DFT results

ωB97M-V/SMD//B3LYP-D4 predicts that the first intermediate in the aqueous cleavage of the Si-C bond of SiF3-CH2F (a cluster model of a low-k film, as made or after a plasma) by HF2⁻ (3 further explicit waters, etchant at 1 mol/L, associative path; at this point: adduct) has a WBI of the Si–C bond to the leaving group of 0.73, an IAO atomic charge at the Si centre of 1.96 e and an IAO charge on the leaving C of -0.40 e.
ωB97M-V/SMD//B3LYP-D4 predicts that the second transition state in the aqueous cleavage of the Si-C bond of SiF3-CH=CH2 (a cluster model of a low-k film, as made or after a plasma) by HF (3 further explicit waters, etchant at 1 mol/L, associative path; at this point: Si-C breaks and 2 H transfers) has a WBI of the Si–C bond to the leaving group of 0.52, an IAO atomic charge at the Si centre of 2.02 e and an IAO charge on the leaving C of -0.66 e.
ωB97M-V/SMD//B3LYP-D4 gives the second intermediate in the aqueous cleavage of the Si-C bond of SiF3-CH2NH2 (a cluster model of a low-k film, as made or after a plasma) by OH⁻ (3 further explicit waters, etchant at 1 mol/L, associative path; at this point: adduct) a WBI of the Si–C bond to the leaving group of 0.63, an IAO atomic charge at the Si centre of 1.83 e and an IAO charge on the leaving C of -0.57 e.
ωB97M-V/SMD//B3LYP-D4 gives the intermediate in the aqueous cleavage of the Si-C bond of Si(OH)3-CH2F (a cluster model of a low-k film, as made or after a plasma) by acid hydrolysis with H3O⁺ (3 further explicit waters, etchant at 1 mol/L, associative path; at this point: adduct) a WBI of the Si–C bond to the leaving group of 0.74, an IAO atomic charge at the Si centre of 1.79 e and an IAO charge on the leaving C of -0.38 e.
ωB97M-V/SMD//B3LYP-D4 gives the intermediate in the aqueous cleavage of the Si-C bond of Si(OH)2F-CH3 (a cluster model of a low-k organosilicate) by HF with H3O⁺ (3 further explicit waters, etchant at 1 mol/L, its parts already together, associative path; at this point: adduct) a WBI of the Si–C bond to the leaving group of 0.79, an IAO atomic charge at the Si centre of 1.88 e and an IAO charge on the leaving C of -0.93 e.
ωB97M-V/SMD//B3LYP-D4 gives the intermediate in the aqueous cleavage of the Si-C bond of Si(OH)F₂-CH₃ (a cluster model of a low-k organosilicate) by NH₂O⁻ (3 further explicit waters, etchant at 1 mol/L, associative path; at this point: adduct) a WBI of the Si–C bond to the leaving group of 0.70, an IAO atomic charge at the Si centre of 1.79 e and an IAO charge on the leaving C of -0.91 e.
ωB97M-V/SMD//B3LYP-D4 gives the intermediate in the aqueous cleavage of the Si-C bond of Si(OH)3-CH2F (a cluster model of a low-k film, as made or after a plasma) by F⁻ (3 further explicit waters, etchant at 1 mol/L, associative path; at this point: adduct) a WBI of the Si–C bond to the leaving group of 0.71, an IAO atomic charge at the Si centre of 1.81 e, an IAO charge on the leaving C of -0.38 e and a bond order (Wiberg) of the new Si–F linkage of 0.43.